Calculated properties

An O atom (bonded to 1 In and 2 Ga; 3.64 Å from the defect) at an O vacancy holding two H (charge +2; as one H on metal and a hydroxyl; the missing O was bonded to 3 Zn; nearest metals Zn at 1.8 Å, Zn at 2.2 Å, Zn at 2.5 Å, Zn at 3.2 Å and In at 3.7 Å) in InGaZnO$_4$ (amorphous, quench rate = 270 K/ps) was studied in DFT (r2SCAN) (remark: such values missed their lab check; a learned potential made the glass), where its quadrupole coupling C_Q of ¹⁷O equals 4.49 MHz and its field-gradient asymmetry η equals 0.68.